Calculations on a Hf-for-Al substitution neighboring a Mg-for-Al substitution in alpha-Al$_2$O$_3$ [R$\bar{3}$c] (in the q = 0 charge state) with r2SCAN meta-GGA yield a Bader charge of Al (one atom 2.7 Å from the defect's centre) of 2.51 e, a Bader charge of Al (one atom 2.9 Å from the defect's centre) of 2.51 e, a Bader charge of O (one atom 3.0 Å from the defect's centre) of -1.65 e, a Bader charge of O (one atom 3.1 Å from the defect's centre) of -1.60 e, a Bader charge of O (one atom 3.2 Å from the defect's centre) of -1.65 e and a Bader charge of O (one atom 3.3 Å from the defect's centre) of -1.55 e.